First-principles data

## rhombohedral La7GaCl12 [R-3, #148]
r2SCAN+rVV10 results
magnetization M: 0.00 μB/atom

## cubic Cs2ReBr6 [Fm-3m, #225]
r2SCAN+rVV10 results
magnetization M: 0.00 μB/atom

## orthorhombic ordered Hf0.5Ti1.5Ga [Pmc2_1, #26]
r²SCAN results
magnetization M: 0.00 μB/atom

## monoclinic SrCuZnF6 [C2, #5]
r²SCAN results
magnetization M: 0.11 μB/atom